DFT results

| Formula | Symmetry | System | Method | Result |
|---|---|---|---|---|
| Hf$_{2}$CaSrN$_{4}$ | P4mm, No. 99 | +1.6% biaxial strain in the (001) plane | r2SCAN+D3(BJ) | strain energy 5.555 meV/atom; mean in-plane normal stress in the tension-positive convention 3.438 GPa |
| Ga$_{2}$Cu$_{2}$STe$_{3}$ | C2, No. 5 | +2% biaxial strain in the (001) plane, other dimensions held | r2SCAN+SOC | strain energy 8.215 meV/atom; mean in-plane normal stress in the tension-positive convention 2.520 GPa |
| GaInZn$_{4}$O$_{7}$ | P6$_{3}$/mmc, No. 194 | +2.4% biaxial strain in the (0001) plane | r2SCAN meta-GGA | strain energy 10.95 meV/atom; mean in-plane normal stress in the tension-positive convention 5.972 GPa |
| HgZn$_{2}$Se$_{2}$Te | Cm, No. 8 | +2.25% shear strain between [100] and [010] | Stillinger-Weber (force field) | strain energy 1.050 meV/atom; shearing stress (τ) 0.573 GPa |
| AlIn$_{2}$N$_{3}$ | P-3m1, No. 164 | -0.8% biaxial strain in the (0001) plane | DFT (PBEsol) | strain energy 2.265 meV/atom; mean in-plane normal stress in the tension-positive convention -3.799 GPa |
| Zn$_{2}$MgS$_{3}$ | P3m1, No. 156 | +1% biaxial strain in the (0001) plane, other dimensions held | r2SCAN meta-GGA | strain energy 1.981 meV/atom; mean in-plane normal stress in the tension-positive convention 1.634 GPa |
| rock-salt InN | - | +6.75% shear strain between [110] and [001] | GFN1-xTB (tight binding) | strain energy 10.31 meV/atom; shearing stress (τ) 3.410 GPa |
| delafossite AlAgO$_{2}$ | R-3m, No. 166 | +3% shear strain between [0001] and [11-20] | PBEsol+D3 | strain energy 0.098 meV/atom; shearing stress (τ) 0.102 GPa |
| MgNaRbO$_{2}$ | C2/c, No. 15 | +3% biaxial strain in the (001) plane, other dimensions held | DFT (PBEsol) | strain energy 9.712 meV/atom; mean in-plane normal stress in the tension-positive convention 3.006 GPa |
| 15R-ZnS | - | +1.5% biaxial strain in the (0001) plane | r2SCAN meta-GGA | strain energy 4.309 meV/atom; mean in-plane normal stress in the tension-positive convention 2.301 GPa |
| ZnBe$_{2}$MgS$_{4}$ | P-42m, No. 111 | +2% biaxial strain in the (001) plane, other dimensions held | rSCAN | strain energy 7.138 meV/atom; mean in-plane normal stress in the tension-positive convention 3.258 GPa |
| CsCl-type KH | Pm-3m, No. 221 | +2.4% biaxial strain in the (001) plane, other dimensions held | optPBE-vdW | strain energy 3.190 meV/atom; mean in-plane normal stress in the tension-positive convention 1.191 GPa |
| Zn$_{7}$HgS$_{6}$Te$_{2}$ | P3m1, No. 156 | +3% biaxial strain in the (0001) plane | r2SCAN meta-GGA | strain energy 15.19 meV/atom; mean in-plane normal stress in the tension-positive convention 3.447 GPa |
| Cd$_{3}$Hg$_{2}$S$_{4}$Se | R3m, No. 160 | +1% biaxial strain in the (0001) plane | PET-OMat-S (machine-learned potential) | strain energy 1.496 meV/atom; mean in-plane normal stress in the tension-positive convention 0.866 GPa |
| NiZr$_{3}$O | Cmcm, No. 63 | +1% biaxial strain in the (001) plane | MACE-MPA-0 (machine-learned potential) | strain energy 1.897 meV/atom; mean in-plane normal stress in the tension-positive convention 1.834 GPa |
| AgBC$_{4}$N$_{4}$ | P-43m, No. 215 | -3% uniaxial strain along [001], other dimensions held | DFT-LDA | strain energy 3.109 meV/atom; stress along the uniaxial loading direction (positive for tension) -1.868 GPa |